Compound; Symmetry; System; Method; Remark; ΔE (vs. Pnma phase) [meV per atom]
TiPdGe; P-6m2; -; DFT-HSE06; doubtful: it includes the strain energy of another functional's geometry; 74.85
bismuth; Pnma; initial structure: P21/m; PBEsol+D3; -; 0.00
carbon diselenide; P4_2/mnm; -; PET-OMat-S (machine-learned potential); doubtful: it includes the strain energy of another functional's geometry; 1.34
rock-salt tin selenide; -; -; DFT (LDA); doubtful: it includes the strain energy of another functional's geometry; -6.90
cubic calcium titanate; Pm-3m; -; DFT-PBEsol; -; 67.67
palladium monogermanide; P6_3/mmc; -; AM05; doubtful: it includes the strain energy of another functional's geometry; 121.6
tungsten phosphide; P6_3/mmc; -; AM05; doubtful: it includes the strain energy of another functional's geometry; 754.4
TiPtSi; P63mc; -; HSEsol; doubtful: it includes the strain energy of another functional's geometry; 87.26
PdTiSi; P6_3mc; -; TPSS; doubtful: it includes the strain energy of another functional's geometry; 141.7
MoZrSi; P-62m; -; AM05; doubtful: it includes the strain energy of another functional's geometry; 83.19
IrGe; F-43m; -; SCAN; doubtful: it includes the strain energy of another functional's geometry; 524.5
CoTaSi; F-43m; -; LDA (VWN); doubtful: it includes the strain energy of another functional's geometry; 86.96
cotunnite-type stannous chloride; -; initial structure: P21/c; r2SCAN+rVV10; -; 0.01
HgCl2; Fm-3m; -; PET-MAD-S 1.6 (machine-learned potential); doubtful: it includes the strain energy of another functional's geometry; 238.3
LaAu; R-3m; -; AM05; doubtful: it includes the strain energy of another functional's geometry; 162.4
PdZrSi; P6_3mc; -; WC; doubtful: it includes the strain energy of another functional's geometry; 140.5
ZrRuSi; P4/nmm; -; MACE-MPA-0 (machine-learned potential); -; 134.9
rock-salt mercuric oxide; -; -; r2SCAN-L; doubtful: it includes the strain energy of another functional's geometry; 111.9
TiIrGe; P-62m; -; LDA (VWN); doubtful: it includes the strain energy of another functional's geometry; 18.16
FeAl; R-3m; -; AM05; "not the ground state; doubtful: it includes the strain energy of another functional's geometry"; 129.2
zincblende vanadium monosulfide; -; -; TPSS; doubtful: it includes the strain energy of another functional's geometry; 213.8
tungsten mononitride; P6_3mc; -; DFT-HSE06; doubtful: it includes the strain energy of another functional's geometry; 213.7
CoTa; R-3m; -; vdW-DF-C09; doubtful: it includes the strain energy of another functional's geometry; 477.3
rhodium germanide; F-43m; -; r2SCAN+rVV10; doubtful: it includes the strain energy of another functional's geometry; 585.2
tin(II) bromide; P4_2/mnm; -; rev-vdW-DF2; -; 46.63
oxygen difluoride; Fm-3m; -; SevenNet-0 (machine-learned potential); doubtful: it includes the strain energy of another functional's geometry; 932.2
hafnium monosilicide; Fm-3m; -; WC; doubtful: it includes the strain energy of another functional's geometry; 281.2
dinickel germanide; P-62m; -; PET-OMat-S (machine-learned potential); -; 0.61
ScPdGa; P63/mmc; -; LDA (VWN); doubtful: it includes the strain energy of another functional's geometry; 7.20
CaCd; Fd-3m; -; rVV10; doubtful: it includes the strain energy of another functional's geometry; 86.10